Computed values

Calculations on NiSi2(111) contact to Si(111) in the type-A epitaxial orientation, with indium substituted for silicon at the interface (1.95×10¹⁴/cm²) with r2SCAN (remark: an idealized interface; this method failed its lab check) yield a segregation energy (from the interior of Si) of -0.77 eV, a segregation energy (from the interior of NiSi2) of -0.07 eV, a partition energy (inside NiSi2 less inside Si) of -0.70 eV and a shift of the electron barrier (doped less clean) of 0.04 eV. With r²SCAN with hybrid band edges, we obtain for amorphous Y2Zr2O7 on 4H-SiC (remark: a learned potential made the glass) a hole barrier of 2.439 eV. With r²SCAN+rVV10, we obtain for the CrO2 (100) [P4_2/mnm]/Pb2O3 (10-1) [P2_1/c] interface a shortest distance across of 1.71 Å and an interface dipole of 1.22 eV. With r²SCAN+rVV10 with HSE06 band edges, we obtain for Mo2B (211) [I4/mcm] on a CuI (110) [F-43m] substrate (remark: this method failed a lab check: a barrier's change between two metals on one substrate) an electron barrier of 1.28 eV and a hole barrier of 1.27 eV. With r²SCAN+rVV10, we obtain for SnO2 (110) covered by Al (111) a spacing of 1.51 Å. Calculations on ScAu/CdZnTe2 (110) with r²SCAN with HSE06 band edges (remark: this method failed its lab check) yield an electron barrier of 0.44 eV and a hole barrier of 1.04 eV. Calculations on 1L MoS2 covered by amorphous SiO2 with dielectric-dependent PBE0 (remark: a learned potential made the glass; this method failed its lab check) yield a computed insulator gap of 9.830 eV. Calculations on the InSb (110) [F-43m]/Ca3WO6 (010) [P2_1/c] interface with r²SCAN+rVV10 yield a work of separation of 0.60 J/m², a shortest distance across of 2.04 Å and an interface dipole of 0.67 eV. Calculations on ZrGe2/AlN (0001) with r2SCAN yield an interface energy of 1.76 J/m². With r²SCAN with HSE06 band edges, we obtain for NiSi2 on ZnO(000-1) (remark: this method failed its lab check) an electron barrier of 0.08 eV and a hole barrier of 2.42 eV. With r²SCAN+rVV10 with HSE06 band edges, we obtain for ScPO4 (100) covered by Pt (111) an electron barrier of 2.84 eV. With HSE06, we obtain for As in place of Si at the interface of SiO2 on Si(110), abrupt model (1.59×10¹⁴ per cm²) (remark: a nearly equal site gives another shift; an idealized interface; this method failed its lab check) a segregation energy (from the interior of Si) of 0.03 eV.